When cubic ZrPtGe [F-43m] is calculated with PET-OMat-S (machine-learned potential), the bulk modulus is 142 GPa. We ran BEEF-vdW on Mg2CdHgTe4 [I-4] and found that its hole mass (harmonic mean over directions) is 0.262 m_e, its shear modulus (Hill average) is 12.24 GPa, its Young's modulus (Hill average) is 32.56 GPa, its elastic constant C11 is 41.49 GPa and its elastic constant C12 is 26.89 GPa.